Simulation summary

dissociation of gaseous GeCl₂Br⁺ into GeCl₂ and Br⁺ by ωB97M-V//ωB97X-D3(BJ) (remark: not checked against measurements) => dissociation energy at 0 K 4.61 eV
gas-phase dissociation SiCl(NMe2)3⁺ → SiCl(NMe2)2⁺ + NMe2 by ωB97M-V//ωB97X-D3(BJ) (remark: not checked against measurements) => dissociation energy at 0 K 2.33 eV
the gas-phase dissociation GeMe2(NH2)⁻ → GeMe2 + NH2⁻ by ωB97M-V//ωB97X-D3(BJ) (remark: not checked against measurements; a structure keeps a stray imaginary mode) => dissociation energy at 0 K 3.04 eV
gas-phase dissociation Ga(O)Me⁻ → GaO⁻ + CH3 by ωB97M-V//ωB97X-D3(BJ) (remark: not checked against measurements) => dissociation energy at 0 K 0.88 eV
gas-phase dissociation AlMe3(OH2)⁻ → AlMe3⁻ + H2O by ωB97M-V//ωB97X-D3(BJ) (remark: not checked against measurements; more diffuse functions might bind the anion more) => dissociation energy at 0 K 0.94 eV
the gas-phase dissociation HfBr3⁻ → HfBr2 + Br⁻ by ωB97M-V//ωB97X-D3(BJ) (remark: not checked against measurements; spin-contaminated) => dissociation energy at 0 K 2.43 eV
gas-phase dissociation ZrCl4(py)⁺ → ZrCl3(py) + Cl⁺, py: pyridine by ωB97M-V//ωB97X-D3(BJ) (remark: not checked against measurements) => dissociation energy at 0 K 8.09 eV
gas-phase dissociation Zn(CH2SiMe3)Cl⁺ → Zn(CH2SiMe3) + Cl⁺ by ωB97M-V//ωB97X-D3(BJ) (remark: not checked against measurements) => dissociation energy at 0 K 8.53 eV
anion dissociation (Ta(GeH₃)Cl₄⁻ → Ta(GeH₃)Cl₃⁻ + Cl, gas phase) by ωB97M-V//ωB97X-D3(BJ) (remark: not checked against measurements) => dissociation energy at 0 K 4.20 eV
dissociation of gaseous IrClBr₃⁺ into IrBr₃ and Cl⁺ by ωB97M-V//ωB97X-D3(BJ) (remark: not checked against measurements) => dissociation energy at 0 K 6.18 eV
the gas-phase dissociation ZrOI⁺ → ZrI + O⁺ by ωB97M-V//ωB97X-D3(BJ) (remark: not checked against measurements; a ground state's spin is unsure) => dissociation energy at 0 K 14.51 eV
gas-phase dissociation MoCl2(OMe)⁻ → MoCl(OMe) + Cl⁻ by ωB97M-V//ωB97X-D3(BJ) (remark: not checked against measurements) => dissociation energy at 0 K 2.36 eV
gas-phase reaction TeO₂Cl⁻ → TeO₂ + Cl⁻ by ωB97M-V//ωB97X-D3(BJ) (remark: not checked against measurements) => dissociation energy at 0 K 2.14 eV
the gas-phase dissociation RhCp(C2H4)⁺ → RhCp + C2H4⁺ by ωB97M-V//ωB97X-D3(BJ) (remark: not checked against measurements) => dissociation energy at 0 K 5.30 eV
dissociation of gaseous SiF₂Br⁺ into SiF₂ and Br⁺ by ωB97M-V//ωB97X-D3(BJ) (remark: not checked against measurements) => dissociation energy at 0 K 5.10 eV
the gas-phase dissociation GeMe3(NMe2)⁺ → GeMe2(NMe2) + CH3⁺ by ωB97M-V//ωB97X-D3(BJ) (remark: not checked against measurements) => dissociation energy at 0 K 5.81 eV
removal of one neutral hydrogen atom from InH(NH₂)⁺ in vacuum to leave In(NH₂)⁺ by ωB97M-V//ωB97X-D3(BJ) (remark: not checked against measurements; a structure keeps a stray imaginary mode) => dissociation energy at 0 K 2.40 eV
anion dissociation (SiFClI₂⁻ → SiFI₂⁻ + Cl, gas phase) by ωB97M-V//ωB97X-D3(BJ) (remark: not checked against measurements) => dissociation energy at 0 K 2.82 eV
rearranged Ta(SiH₃)F₄⁺ → Ta(SiH₃)F₃ + F⁺ (gas phase) by ωB97M-V//ωB97X-D3(BJ) (remark: not checked against measurements) => dissociation energy at 0 K 15.05 eV
gas-phase dissociation MoO2MeCl⁺ (rearranged) → MoO2Me⁺ + Cl by ωB97M-V//ωB97X-D3(BJ) (remark: not checked against measurements) => dissociation energy at 0 K 3.82 eV
gas-phase dissociation GaBr3(thf)⁻ (in loosely held pieces) → GaBr2(thf)⁻ (as loosely held pieces) + Br, thf: tetrahydrofuran by ωB97M-V//ωB97X-D3(BJ) (remark: not checked against measurements) => dissociation energy at 0 K 2.22 eV
gas-phase reaction TaF₃(OH)⁻ → TaF₂(OH) + F⁻ by ωB97M-V//ωB97X-D3(BJ) (remark: not checked against measurements) => dissociation energy at 0 K 3.88 eV
reaction ZnH(NH₂)⁺(g) → ZnH⁺(g) + NH₂(g) by ωB97M-V//ωB97X-D3(BJ) (remark: not checked against measurements) => dissociation energy at 0 K 2.49 eV
anion dissociation (SeHCl⁻ → SeH⁻ + Cl, gas phase) by ωB97M-V//ωB97X-D3(BJ) (remark: not checked against measurements) => dissociation energy at 0 K 2.11 eV
unimolecular decomposition of the isolated, weakly bound CH₂BrI⁻ complex to CH₂Br⁻ and atomic I by ωB97M-V//ωB97X-D3(BJ) (remark: not checked against measurements) => dissociation energy at 0 K 2.30 eV
gas-phase dissociation GaMeBr2⁺ → GaBr2⁺ + CH3 by ωB97M-V//ωB97X-D3(BJ) (remark: not checked against measurements) => dissociation energy at 0 K 1.13 eV
removal of one neutral fluorine atom from ReOF₃⁺ in vacuum to leave ReOF₂⁺ by ωB97M-V//ωB97X-D3(BJ) (remark: not checked against measurements; a ground state's spin is unsure) => dissociation energy at 0 K 3.99 eV
reaction S(NH₂)₂⁺(g) → H₂NS⁺(g) + NH₂(g) by ωB97M-V//ωB97X-D3(BJ) (remark: not checked against measurements) => dissociation energy at 0 K 3.18 eV
dissociation of gaseous MoO₂F₂⁺ into MoOF₂ and O⁺ by ωB97M-V//ωB97X-D3(BJ) (remark: not checked against measurements) => dissociation energy at 0 K 7.75 eV
the gas-phase dissociation SiH4⁺ (rearranged) → SiH3 + H⁺ by ωB97M-V//ωB97X-D3(BJ) (remark: not checked against measurements) => dissociation energy at 0 K 6.49 eV
the gas-phase dissociation MoOS2⁺ (rearranged) → MoOS + S⁺ by ωB97M-V//ωB97X-D3(BJ) (remark: not checked against measurements; unsure, as CCSD(T) disagrees; spin-contaminated) => dissociation energy at 0 K 6.23 eV
reaction CoH₂⁺(g, rearranged) → CoH⁺(g) + H(g) by ωB97M-V//ωB97X-D3(BJ) (remark: not checked against measurements) => dissociation energy at 0 K 3.10 eV